Simulation summary

rutile VO2 in P42/mnm, Si substituting for O, 1 in 16 by DFT-r2SCAN => near-Fermi-level density of states (DOS, window half-width ≈ 0.4 eV) 0.361 states/eV per atom, spin polarization near the Fermi level 99.54 %, M_tot per cell 12 μ_B, maximum spin magnetic moment on a single atom 1.536 μ_B